1. CaFe2HfO6 (#146): MACE-MPA-0 (machine-learned potential) (remark: not the ground state) single-crystal elastic constant C44 54.58 GPa, highest phonon frequency at q = 0 for the cell used in the calculation 595.3 cm^-1, Poisson's ratio (Hill) 0.314, longitudinal sound speed in the polycrystalline material 6.042 km/s, shear sound speed (polycrystalline) 3.147 km/s, elastic Debye temperature θD 458.8 K
2. NiPt2Zn (#123), on the lattice of NiCu2Zn: vdW-DF-C09 (remark: doubtful) average Fermi velocity 3.782 10⁵ m/s